## Cl2 Ge1 Y2 (P-3m1, No. 164)
r2SCAN+rVV10 shifted to the HSE06 gap results
RI at 589 nm (polarization ⊥ c): 2.06
refractive index n in the crystallographic c direction at λ = 589 nm: 3.19

## SrGa4O7 (C2/c)
r2SCAN shifted to the HSE06 gap results
index of refraction at 589 nm along a principal axis tilted 16° from a: 1.73
index of refraction along b at a wavelength of 589 nm: 1.74
refractive index at 589 nm at 32° to the c axis: 1.75

## Bi2 S5 Te1 (Cmcm, No. 63)
r2SCAN+rVV10 shifted to the HSE06 gap results
a-axis refractive index at 589 nm: 4.70
index of refraction along b at a wavelength of 589 nm: 3.41
refractive index n in the crystallographic c direction at λ = 589 nm: 3.66

## RbTl2PaTe4 (P2/m)
r2SCAN+rVV10 shifted to the HSE06 gap results
n(589 nm) nearly ⊥ ab: 3.11
index of refraction along b at a wavelength of 589 nm: 3.67
index of refraction at 589 nm along a principal axis tilted 9° from a: 4.14

## NiV2O6 (C2/c)
r2SCAN+U shifted to the HSE06 gap results
refractive index n in the crystallographic c direction at λ = 589 nm: 2.14
refractive index at 589 nm normal to the bc plane: 2.26
index of refraction along b at a wavelength of 589 nm: 2.30

## Cu2 F6 Fe1 (P2<sub>1</sub>/c, No. 14)
r2SCAN+U shifted to the HSE06 gap results
refractive index at 589 nm at 53° to the c axis: 0.00
index of refraction along b at a wavelength of 589 nm: 0.00
index of refraction at 589 nm along a principal axis tilted 20° from a: 1.13

## Bi3 Cl4 La1 O4 (Amm2, No. 38)
r2SCAN shifted to the HSE06 gap with spin–orbit coupling results
a-axis refractive index at 589 nm: 2.44
index of refraction along b at a wavelength of 589 nm: 2.43
refractive index n in the crystallographic c direction at λ = 589 nm: 2.25

## Au2 Na2 Te4 Th1 (C2/m, No. 12)
r2SCAN shifted to the HSE06 gap with spin–orbit coupling results
index of refraction along b at a wavelength of 589 nm: 3.58
refractive index at 589 nm at 15° to the c axis: 3.68
index of refraction at 589 nm along a principal axis tilted 38° from a: 3.75